DFT results

| Formula | Space group | Case | Functional | Remark | N(E) within ~0.2 eV of E$_F$ [states/eV per atom] |
|---|---|---|---|---|---|
| WMo$_2$(1 1 0) surface | I4/mmm | 11.1 Å thick layer | optB88-vdW | - | 0.772 |
| Cu2Al3 | P-3m1 | (0001) surface, 10.0 Å film | GGA-PBEsol | - | 0.474 |
| L12 AuTi$_3$ | - | - | GGA-PBE | - | 1.651 |
| PtPdGeSi | Pmn21 | (100) surface, 3.6 Å film | GGA-PBEsol | - | 0.567 |
| BaSi(0 0 1) surface | Cmcm | 6.2 Å thick layer | GGA-PBE | - | 1.131 |
| VPdNi | Imm2 | (110) surface, 6.5 Å film | GGA-PBEsol | - | 1.009 |
| PtNiGe$_2$(1 0 0) surface | Pmn2$_1$ | 5.4 Å thick layer | GGA-PBEsol | - | 0.546 |
| CoTi(1 1 0) surface | Pm$\bar{3}$m | 6.2 Å thick layer | GGA-PBEsol | doubtful | 0.769 |
| TiGeSi(0 0 1) surface | P2/c | 4.3 Å thick layer | r²SCAN | - | 0.698 |
| TiReSi | P$\bar{6}$2m | - | r²SCAN | - | 0.217 |
| Pd | Fm-3m | (001) surface, 11.7 Å film | revPBE | - | 2.171 |
| CrB-type YGe(1 1 0) surface | Cmcm | 12.0 Å thick layer | r²SCAN | - | 0.588 |